Within r²SCAN on r²SCAN+rVV10 geometries, Si(111), with one OH on each top Si atom (remark: an idealized termination) is found to have a surface-normal component of the clamped-ion dielectric tensor at the center of a thin slab of 10.9.

the conversion of H2O* + O* into 2 OH* on the Ru(10-11) slab was studied in optB88-vdW//rev-vdW-DF2 (remark: the same calculation in rev-vdW-DF2 missed its lab check), where its E_act vs. separately adsorbed reactants equals 0.35 eV.

In on Si's site in 4H-SiC (P63mc) (in its lowest form at each charge) was studied in DD-r²SCAN (remark: not checked against measurements), where its relaxation volume ΔV_rel of the 0 charge state equals 10.3 Å3, its strain derivative of the formation energy in charge state 0 under tensile biaxial strain in the (001) plane equals -246 meV/%, its rate of change of the formation energy with uniaxial-stress tensile strain along [100], q = 0, lowest value over orientations equals -140 meV/% and its dE_f/dε for uniaxial stress ∥ [100] (ε > 0 in tension, q = 0, max. over orientations) equals -77 meV/%.

The reaction HCl(g) → HCl(surface, split or whole) on initially bare GaN(10-10), after adsorbing 1.0 HCl per nm² (0.99 nm² cell) was studied in HSE06//r²SCAN+rVV10 (remark: not checked against measurements), where its ΔE_r averaged over coverage from 0 to this value equals -2.95 eV.

Within rev-vdW-DF2, the surface reaction AlCl_ad → Al_ad + Cl_ad on the Al termination of Al3Ti(110) (remark: this method puts whole depositions too far uphill) is found to have a surface reaction energy ΔE, each adsorbate in its own cell of 0.28 eV.

Within DFT-r2SCAN, the 12 Ga atoms in amorphous indium gallium zinc oxide with an atomic ratio of In:Ga:Zn = 1:1:4 (pristine structure from quench run 2) (remark: such values missed their lab check; a learned potential made the glass) is found to have an average magnitude of the ⁷¹Ga quadrupole coupling constant C_Q over all Ga atoms of 15.2 MHz and an average absolute ⁷¹Ga NQCC (C_Q) across the 11 sites bonded to 4 O atoms of 14.9 MHz.

An O atom (bonded to 4 Zn; 3.86 Å from the defect) at interstitial H (charge +1; as a hydroxyl; nearest metals Zn at 2.4 Å, Zn at 2.6 Å, Zn at 2.6 Å, Zn at 2.6 Å and Zn at 2.7 Å) in amorphous Ga-Zn oxide (Ga:Zn = 1:5) was studied in LAK on r²SCAN geometries (remark: such values missed their lab check; a learned potential made the glass), where its ¹⁷O quadrupole coupling constant (C_Q) equals 2.67 MHz.

Within DD-r²SCAN, a vacancy of Zn in InGaZnO4 (P2/m) (with its cations ordered, net spin 0 μB at charge 0 and 1 μB at charge -1, in a metastable form at charge 0) (remark: one charge is never the lowest (negative U); may be a broken-symmetry spin state) is found to have a configuration-coordinate difference ΔQ between the q = 0 and q = -1 equilibrium geometries of 3.33 amu^½ Å and a largest single-atom relaxation between charge states 0 and -1 of 0.22 Å.